{"formula": "lone Ru adatom at a step of Pt(100) whose edge runs along a close-packed row", "xc": "GGA-PBEsol", "remark": "the same calculation in r2SCAN+rVV10 missed its lab check on metal adatoms", "adsorption energy at the step foot, relative to the free atom (negative = bound) [eV]": -6.501}